DFT results

SiBr⁺ formation from gas-phase SiClBr (e⁻ + SiClBr → SiBr⁺ + Cl + 2e⁻) / PBE0-D3(BJ)//ωB97X-D3(BJ) (remark: not checked against measurements) / thermochemical threshold energy at 0 K: 11.74 eV
Si(100)-(2×1), with one OH and one H on each dimer, and every OH on the same side of the row, reaction Si-H* + Ru(EtCp)2 → Si-Ru(EtCp)* + EtCpH (Ru(EtCp)2 = bis(ethylcyclopentadienyl)ruthenium) at a full inhibitor layer of (dimethylamino)trimethylsilane (bound by SiMe3(NMe2) + H* → SiC3H9* + C2H7N; 3.4 per nm²), less one molecule per cell,, 1.18 nm² cell, gas at 10 Pa / transition-state theory on optB88-vdW//r2SCAN+rVV10 (remark: not checked against measurements; with estimated vibrations) / log10 of the net rate per site in s⁻¹, ignoring competing reactions (150 °C): -31.2 / log10 of the net rate per site in s⁻¹, ignoring competing reactions (250 °C): -25.8 / log10 of the net rate per site in s⁻¹, ignoring competing reactions (350 °C): -22.1
bare (110) face of tungsten, tricarbonyl(cycloheptatriene)molybdenum adsorbed on a full inhibitor layer of bis(dimethylamino)dimethylsilane (bound by SiMe2(NMe2)2 → SiC4H12N* + C2H6N*; 1.3 per nm²), in-plane cell area 1.48 nm² / rev-vdW-DF2//r2SCAN+rVV10 (remark: not checked against measurements; it binds more strongly between the inhibitors) / molecular adsorption energy (negative if bound): -0.51 eV
am-InGaZnO4, O atom (bonded to 1 In, 1 Ga and 2 Zn at 1.84 to 2.42 Å), defect-free quenched configuration #8 / r2SCAN (remark: such values missed their lab check; a learned potential made the glass) / quadrupole coupling C_Q of ¹⁷O: 3.81 MHz / field-gradient asymmetry η: 0.37
bare (0001) face of cobalt, inhibitor layer of butylphosphonic acid (bound by BuPO3H2 → PC4H10O3* + ½ H2), in-plane cell area 1.47 nm² / RPBE//r2SCAN+rVV10 (remark: r2SCAN+rVV10 missed its lab check on layers' densities and losses) / reaction energy per added molecule (from 4.1 to 4.8 per nm²): 0.39 eV / reaction energy per added molecule (from 4.8 to 5.4 per nm²): 2.06 eV / reaction energy per added molecule (from 5.4 to 6.1 per nm²): 5.95 eV
monoclinic Al8Mo3 (C2/m), Al–vacancy pair on the Mo sublattice, β = 101° / r2SCAN + transition-state theory with r2SCAN vibrations (remark: this method missed its lab check on diffusion in compounds; a lower path may exist; uses lower magnetic states in which it wasn't relaxed) / log10 of the defect's own diffusion coefficient in cm²/s at 300 °C (along b): -36.6
ligand redistribution MoOCl4(g) + AlH(CH3)2(g) → MoH(O)Cl3(g) + Al(CH3)2Cl(g) / ωB97M-V//ωB97X-D3(BJ) (remark: not checked against measurements) / reaction enthalpy at 298 K: -132.4 kJ/mol / Gibbs energy of reaction at 100 °C and 1 bar: -139.0 kJ/mol / Gibbs energy of reaction at 200 °C and 1 bar: -140.8 kJ/mol / Gibbs energy of reaction at 300 °C and 1 bar: -142.5 kJ/mol / Gibbs energy of reaction at 400 °C and 1 bar: -144.2 kJ/mol
amorphous SiO2 surface with 1.4 free OH/nm², etch step (*O)3SiF + H2O(g) → (*O)2SiF(OH) + *OH (H2O breaking the Si-O back bond), at the Si atom initially bonded to one F (1.58 Å) and three O (1.62, 1.64, 1.66 Å), 1.66 Å bond cleaved, 1.45 nm² surface cell / HSE06-D3(BJ)//r2SCAN+rVV10 (remark: one patch of a glass that a learned potential made; one site of one small amorphous model; the surface is metastable, as it has a lower form) / calculated gap of the thin slab with its surface states (before the step): 6.88 eV / highest occupied level of the slab (before the step, relative to vacuum): -8.99 eV / lowest unoccupied level of the slab (before the step, relative to vacuum): -2.11 eV / calculated gap of the thin slab with its surface states (at the transition state): 6.85 eV / calculated gap of the thin slab with its surface states (with the products adsorbed): 7.04 eV
gas-phase reaction TiCp2(NEtMe)2 → TiCp2(NEtMe) + NEtMe / r2SCAN-D4//PBE0-D3(BJ) (remark: not checked against measurements) / bond dissociation enthalpy at 298 K: 182.3 kJ/mol
hydroxylated monoclinic HfO2(-111), with 2.3 terminal OH and 2.3 bridging OH per nm², C atom (bonded to 3 H and C) of intact adsorbed acetic acid, coverage 0.76 per nm² / HSE06 ΔSCF on r2SCAN+rVV10 geometries (remark: its lab check passed, but had no case like this; at best metastable, as a reacted form is lower) / core-level C 1s binding energy (from the vacuum level of the adsorbate-free surface, calibrated to one measured line): 290.83 eV
a C dangling bond (backed by three C, a C on a Si site of the top layer) with added F near the interface of SiO2 on the polar faces of 4H-SiC (model 4), 1.1 Å into the 4H-SiC from interface 1, the Si face, (0001), of 4H-SiC against SiO2 / HISS (remark: one site in one model; the site was built around H, so may be tight; a lower structure may be missing; not checked against measurements) / binding energy (positive if bound) relative to a free F atom (charge 0 before and after): 4.44 eV / binding energy (positive if bound) relative to a free F atom (Fermi level at the VBM of 4H-SiC): 2.78 eV / binding energy (positive if bound) relative to a free F atom (Fermi level at mid-gap of 4H-SiC): 4.44 eV / binding energy (positive if bound) relative to a free F atom (Fermi level at the CBM of 4H-SiC): 4.44 eV
amorphous mixed oxide of indium, gallium and zinc in the atomic proportions 3:1:1, Zn atom (bonded to 3 O; to 4 O without the defect; 3.14 Å from the defect) at interstitial H (charge -1; as a hydroxyl; nearest metals In at 2.7 Å, In at 2.8 Å, In at 2.9 Å, In at 3.0 Å and Zn at 3.1 Å) / r2SCAN (remark: not checked against measurements; a learned potential made the glass; metals trap two of the electrons, and in HSE06 such forms are almost never as stable as charge +1; includes a lasting rearrangement of the glass; without the cell's charged background, about 0.2 eV higher per unit of positive charge; with the core hole its sign may differ) / initial-state Zn 1s binding-energy shift (relative to its element's mean in the defect-free film): 0.87 eV / initial-state Zn 1s binding-energy shift (relative to the same atom without the defect): 0.85 eV